Simulation summary

Sc3FeRh4 (P4/mmm) was studied in r2SCAN, where its nearest-neighbour Fe–Rh distance equals 2.65 Å and its nearest-neighbour Sc–Rh distance equals 2.76 Å.

Within r2SCAN+U, Sr2FeSnO6 (P4/mmm) is found to have a nearest-neighbour Fe–O distance of 1.87 Å, a nearest-neighbour Sn–O distance of 1.99 Å and a nearest-neighbour Sr–O distance of 2.71 Å.

Within r2SCAN+U, LiMn2Cl6 (P1) is found to have a nearest-neighbour Mn–Cl distance of 2.32 Å and a nearest-neighbour Li–Cl distance of 2.42 Å.

AgZn6Ga2 (Immm) was studied in r2SCAN, where its nearest-neighbour Zn–Ga distance equals 2.56 Å and its nearest-neighbour Ag–Zn distance equals 2.63 Å.

Within r2SCAN, Ca5Ni2Sb (I4/mcm) is found to have a NN Ni–Ni separation of 2.27 Å, a nearest-neighbour Ca–Ni distance of 2.97 Å and a nearest-neighbour Ca–Sb distance of 3.30 Å.

Within r2SCAN, Mg2Ir2Ga (P4/mbm) is found to have a nearest-neighbour Ir–Ga distance of 2.44 Å and a nearest-neighbour Mg–Ir distance of 2.72 Å.

Sr6In2NF (Fm-3m) was studied in r2SCAN+rVV10, where its nearest-neighbour Sr–N distance equals 2.54 Å, its nearest-neighbour Sr–F distance equals 2.72 Å and its nearest-neighbour Sr–In distance equals 3.72 Å.

Within r2SCAN, Sr2CaPt4In3 (P-4m2) is found to have a nearest-neighbour Pt–In distance of 2.66 Å, a nearest-neighbour Ca–Pt distance of 2.83 Å and a nearest-neighbour Sr–Pt distance of 3.44 Å.

Within r2SCAN, Mg2ZnAl (Cm) is found to have a nearest-neighbour Zn–Al distance of 2.70 Å and a nearest-neighbour Mg–Zn distance of 2.87 Å.

Within r2SCAN, A15 V3Pd (Pm-3n) is found to have a NN V–V separation of 2.40 Å and a nearest-neighbour V–Pd distance of 2.68 Å.

Within r2SCAN, Y2Ir2Cu (Immm) is found to have a nearest-neighbour Ir–Cu distance of 2.60 Å and a nearest-neighbour Y–Ir distance of 2.86 Å.

Within r2SCAN, Ag6BrF7 (R3) is found to have a nearest-neighbour Ag–F distance of 2.18 Å and a nearest-neighbour Ag–Br distance of 2.65 Å.